{"formula": "low-density a-InGaZnO4 model with ρ = 5.53 g·cm⁻³", "case": "O atom (neighbours Ga at 1.94 Å (which has 3 O), Ga at 1.94 Å (4 O), Zn at 2.17 Å (4 O), In at 2.27 Å (4 O); 2.7 Å from the defect) at an O vacancy holding one H (charge +1; as H on metal; the missing O was bonded to 1 In and 2 Ga; nearest metals Ga at 1.8 Å, Ga at 1.8 Å, In at 2.2 Å, Zn at 3.4 Å and In at 3.4 Å)", "xc": "HSE06 on r²SCAN geometries", "remark": "such values missed their lab check; a learned potential made the glass", "quadrupole coupling C_Q of ¹⁷O [MHz]": -3.21, "field-gradient asymmetry η": 0.59}
{"formula": "amorphous Ga-Zn oxide (Ga:Zn = 1:5)", "case": "O atom (bonded to 3 Zn; 3.82 Å from the defect) at an O vacancy holding two H (charge 0; as two H on metals; the missing O was bonded to 2 Ga and 1 Zn; nearest metals Ga at 1.7 Å, Zn at 1.9 Å, Ga at 2.9 Å, Zn at 3.4 Å and Zn at 3.6 Å)", "xc": "LAK on r²SCAN geometries", "remark": "such values missed their lab check; a learned potential made the glass; includes a lasting rearrangement of the glass", "quadrupole coupling C_Q of ¹⁷O [MHz]": 4.81}
{"formula": "In-Ga-Zn oxide (amorphous, 3:1:1 metal atomic ratio)", "case": "O atom (bonded to 2 In and 1 Zn at 1.94 to 2.14 Å), no defects, quench #1", "xc": "LAK on r²SCAN geometries", "remark": "such values missed their lab check; a learned potential made the glass", "quadrupole coupling C_Q of ¹⁷O [MHz]": -4.59}
{"formula": "non-crystalline Ga2O3", "case": "O atom (bonded to 3 Ga at 1.83 to 1.98 Å) (the lower in coupling of 2 such), no defects, quench #1", "xc": "HSE06 on r²SCAN geometries", "remark": "such values missed their lab check; a learned potential made the glass", "quadrupole coupling C_Q of ¹⁷O [MHz]": 5.65}
{"formula": "In-Ga-Zn oxide (amorphous, 5:1:3 metal atomic ratio)", "case": "O atom (bonded to 2 In and 3 Zn; 2.93 Å from the defect) at an O vacancy holding two H (charge +2; as one H on metal and a hydroxyl; the missing O was bonded to 3 In and 1 Zn; nearest metals In at 2.0 Å, In at 2.5 Å, In at 2.6 Å, Zn at 2.6 Å and In at 3.6 Å)", "xc": "HSE06 on r²SCAN geometries", "remark": "such values missed their lab check; a learned potential made the glass", "quadrupole coupling C_Q of ¹⁷O [MHz]": -1.36}
{"formula": "indium gallium oxide (amorphous, 1 In per 1 Ga)", "case": "O atom (bonded to 2 In and 1 Ga; 2.71 Å from the defect) at interstitial H (charge +1; as a hydroxyl; nearest metals In at 2.6 Å, Ga at 2.8 Å, In at 2.8 Å, Ga at 3.0 Å and Ga at 3.0 Å)", "xc": "LAK on r²SCAN geometries", "remark": "such values missed their lab check; a learned potential made the glass", "quadrupole coupling C_Q of ¹⁷O [MHz]": 3.75}
{"formula": "In-Ga-Zn oxide (amorphous, 3:1:2 metal atomic ratio)", "case": "O atom (of a hydroxyl; neighbours In at 2.13 Å (which has 5 O), In at 2.16 Å (6 O); H at 0.973 Å; 0.97 Å from the defect) at interstitial H (charge +1; as a hydroxyl; nearest metals In at 2.6 Å, In at 2.7 Å, Ga at 2.9 Å, In at 3.0 Å and Ga at 3.1 Å)", "xc": "HSE06 on r²SCAN geometries", "remark": "such values missed their lab check; a learned potential made the glass", "quadrupole coupling C_Q of ¹⁷O [MHz]": -6.27, "field-gradient asymmetry η": 0.58}
{"formula": "In-Ga-Zn oxide (amorphous, 4:1:1 metal atomic ratio)", "case": "O atom (bonded to 3 In; 3.03 Å from the defect) at interstitial H (charge +1; as a hydroxyl; nearest metals Ga at 2.4 Å, In at 2.7 Å, In at 2.7 Å, Ga at 2.9 Å and Ga at 3.1 Å)", "xc": "HSE06 on r²SCAN geometries", "remark": "such values missed their lab check; a learned potential made the glass", "quadrupole coupling C_Q of ¹⁷O [MHz]": 5.04}
{"formula": "indium zinc oxide (amorphous, 1 In per 2 Zn)", "case": "O atom (bonded to 2 In and 2 Zn; 3.00 Å from the defect) at an O vacancy (charge +2; the missing O was bonded to 3 In and 1 Zn; nearest metals In at 2.3 Å, Zn at 2.5 Å, In at 2.7 Å, In at 3.2 Å and In at 3.3 Å)", "xc": "HSE06 on r²SCAN geometries", "remark": "such values missed their lab check; a learned potential made the glass", "quadrupole coupling C_Q of ¹⁷O [MHz]": 2.97}
{"formula": "In-Ga-Zn oxide (amorphous, 1:2:1 metal atomic ratio)", "case": "O atom (bonded to 1 In and 2 Ga at 1.85 to 2.08 Å), no defects, quench #3", "xc": "r²SCAN with semicore states", "remark": "such values missed their lab check; a learned potential made the glass", "quadrupole coupling C_Q of ¹⁷O [MHz]": 4.84}
{"formula": "amorphous In-Ga-Zn oxide (In:Ga:Zn = 2:1:2)", "case": "O atom (bonded to 1 In and 3 Zn at 1.99 to 2.24 Å), defect-free, quenched sample 3", "xc": "r²SCAN", "remark": "such values missed their lab check; a learned potential made the glass", "quadrupole coupling C_Q of ¹⁷O [MHz]": -3.55, "field-gradient asymmetry η": 0.44}
{"formula": "amorphous In-Ga-Zn oxide (In:Ga:Zn = 1:3:6)", "case": "O atom (bonded to 1 In, 1 Ga and 1 Zn; 3.25 Å from the defect) at interstitial H (charge -1; as H on metal; nearest metals Zn at 1.7 Å, Zn at 1.7 Å, Ga at 2.6 Å, Zn at 2.7 Å and Ga at 3.0 Å)", "xc": "HSE06 on r²SCAN geometries", "remark": "such values missed their lab check; a learned potential made the glass; usually not the lowest form at this charge; the sign means little, as η is near 1", "quadrupole coupling C_Q of ¹⁷O [MHz]": 4.31}
{"formula": "In-Ga-Zn oxide (amorphous, 3:2:1 metal atomic ratio)", "case": "O atom (bonded to 2 In, 1 Ga and 1 Zn; 3.18 Å from the defect) at an O vacancy (charge 0; the missing O was bonded to 2 In and 1 Ga; nearest metals In at 1.7 Å, In at 1.8 Å, Ga at 2.4 Å, In at 3.0 Å and Ga at 3.4 Å)", "xc": "HSE06 on r²SCAN geometries", "remark": "such values missed their lab check; a learned potential made the glass", "quadrupole coupling C_Q of ¹⁷O [MHz]": 1.27}
{"formula": "amorphous In-Ga-Zn oxide (In:Ga:Zn = 10:1:1)", "case": "O atom (bonded to 3 In; 3.04 Å from the defect) at an O vacancy holding one H (charge -1; as H on metal; the missing O was bonded to 4 In; nearest metals In at 1.7 Å, In at 1.9 Å, In at 2.2 Å, In at 3.1 Å and In at 3.7 Å)", "xc": "r²SCAN", "remark": "such values missed their lab check; a learned potential made the glass; it may ionize in a larger cell; metals trap two of the electrons, and in HSE06 such forms are almost never as stable as charge +1", "quadrupole coupling C_Q of ¹⁷O [MHz]": -4.16, "field-gradient asymmetry η": 0.86}
{"formula": "amorphous In-Zn oxide (In:Zn = 1:1)", "case": "O atom (bonded to 2 In and 2 Zn; 3.07 Å from the defect) at interstitial H (charge -1; as H on metal; nearest metals Zn at 1.6 Å, In at 2.1 Å, In at 2.3 Å, Zn at 2.6 Å and Zn at 3.1 Å)", "xc": "HSE06 on r²SCAN geometries", "remark": "such values missed their lab check; a learned potential made the glass; usually not the lowest form at this charge; includes a lasting rearrangement of the glass", "quadrupole coupling C_Q of ¹⁷O [MHz]": 4.59}
{"formula": "In-Ga-Zn oxide (amorphous, 1:1:2 metal atomic ratio)", "case": "O atom (bonded to 1 In, 1 Ga and 1 Zn; 3.44 Å from the defect) at interstitial H (charge +1; as a hydroxyl; nearest metals Ga at 2.4 Å, Ga at 2.6 Å, In at 2.8 Å, Zn at 3.1 Å and In at 3.3 Å)", "xc": "r²SCAN", "remark": "such values missed their lab check; a learned potential made the glass", "quadrupole coupling C_Q of ¹⁷O [MHz]": 4.07, "field-gradient asymmetry η": 0.80}
{"formula": "In-Ga-Zn oxide (amorphous, 2:3:1 metal atomic ratio)", "case": "O atom (bonded to 1 In and 2 Ga; 2.84 Å from the defect) at an O vacancy holding two H (charge +2; as one H on metal and a hydroxyl; the missing O was bonded to 2 In, 1 Ga and 1 Zn; nearest metals Ga at 1.8 Å, In at 2.2 Å, Zn at 2.5 Å, In at 2.5 Å and In at 3.6 Å)", "xc": "r²SCAN", "remark": "such values missed their lab check; a learned potential made the glass", "quadrupole coupling C_Q of ¹⁷O [MHz]": 5.62, "field-gradient asymmetry η": 0.35}
{"formula": "amorphous In-Ga-Zn oxide (In:Ga:Zn = 1:4:1)", "case": "O atom (bonded to 2 Ga and 1 Zn; 3.15 Å from the defect) at an O vacancy holding two H (charge +2; as one H on metal and a hydroxyl; the missing O was bonded to 3 Ga; nearest metals Ga at 1.8 Å, Ga at 2.4 Å, Ga at 2.8 Å, Ga at 2.9 Å and Ga at 3.1 Å)", "xc": "r²SCAN", "remark": "such values missed their lab check; a learned potential made the glass; the sign means little, as η is near 1", "quadrupole coupling C_Q of ¹⁷O [MHz]": 4.97, "field-gradient asymmetry η": 0.95}
{"formula": "In-Ga-Zn oxide (amorphous, 1:1:4 metal atomic ratio)", "case": "O atom (of a hydroxyl; neighbours Zn at 2.06 Å (which has 3 O), In at 2.27 Å (6 O), In at 2.34 Å (6 O); H at 0.968 Å; 0.97 Å from the defect) at interstitial H (charge -1; as a hydroxyl; nearest metals Zn at 2.3 Å, In at 2.6 Å, Ga at 2.7 Å, In at 2.8 Å and Ga at 2.8 Å)", "xc": "r²SCAN", "remark": "such values missed their lab check; a learned potential made the glass; it may ionize in a larger cell; metals trap two of the electrons, and in HSE06 such forms are almost never as stable as charge +1", "quadrupole coupling C_Q of ¹⁷O [MHz]": -6.34, "field-gradient asymmetry η": 0.57}
{"formula": "In-Ga-Zn oxide (amorphous, 4:2:3 metal atomic ratio)", "case": "O atom (bonded to 2 In and 2 Zn; 2.80 Å from the defect) at interstitial H (charge -1; as H on metal; nearest metals Zn at 1.7 Å, Zn at 1.8 Å, In at 2.4 Å, In at 3.2 Å and Ga at 3.2 Å)", "xc": "LAK on r²SCAN geometries", "remark": "such values missed their lab check; a learned potential made the glass; usually not the lowest form at this charge; includes a lasting rearrangement of the glass", "quadrupole coupling C_Q of ¹⁷O [MHz]": 2.60}
{"formula": "In-Ga-Zn oxide (amorphous, 2:2:1 metal atomic ratio)", "case": "O atom (bonded to 2 In, 1 Ga and 1 Zn at 1.86 to 2.23 Å), no defects, quench #1", "xc": "r²SCAN with semicore states", "remark": "such values missed their lab check; a learned potential made the glass", "quadrupole coupling C_Q of ¹⁷O [MHz]": 0.98}
{"formula": "In-Ga-Zn oxide (amorphous, 5:1:6 metal atomic ratio)", "case": "O atom (bonded to 1 In, 1 Ga and 1 Zn; 2.92 Å from the defect) at an O vacancy holding one H (charge +1; as H on metal; the missing O was bonded to 2 In and 2 Zn; nearest metals Zn at 2.2 Å, In at 2.2 Å, Zn at 2.6 Å, Zn at 2.6 Å and In at 2.7 Å)", "xc": "r²SCAN", "remark": "such values missed their lab check; a learned potential made the glass", "quadrupole coupling C_Q of ¹⁷O [MHz]": 5.04, "field-gradient asymmetry η": 0.71}
{"formula": "In-Ga-Zn oxide (amorphous, 1:3:2 metal atomic ratio)", "case": "O atom (bonded to 1 Ga and 2 Zn; 2.77 Å from the defect) at an O vacancy holding two H (charge 0; as two H on metals; the missing O was bonded to 2 Ga and 1 Zn; nearest metals Ga at 1.9 Å, Ga at 2.0 Å, Zn at 2.2 Å, Ga at 3.1 Å and Ga at 3.2 Å)", "xc": "LAK on r²SCAN geometries", "remark": "such values missed their lab check; a learned potential made the glass", "quadrupole coupling C_Q of ¹⁷O [MHz]": 4.71}
{"formula": "amorphous Ga-Zn oxide (Ga:Zn = 2:1)", "case": "O atom (bonded to 2 Ga and 1 Zn; 2.79 Å from the defect) at an O vacancy holding two H (charge 0; as two H on metals; the missing O was bonded to 3 Ga; nearest metals Ga at 1.6 Å, Ga at 2.2 Å, Ga at 3.1 Å, Zn at 3.2 Å and Ga at 3.3 Å)", "xc": "HSE06 on r²SCAN geometries", "remark": "such values missed their lab check; a learned potential made the glass", "quadrupole coupling C_Q of ¹⁷O [MHz]": 5.01}